First-principles data

SiPh(OMe)3 adsorbed on bare Mo(110) (coverage 0.65 per nm², intact) was studied in rev-vdW-DF2, where its shortest C-Mo bond length between adsorbate and surface equals 2.19 Å.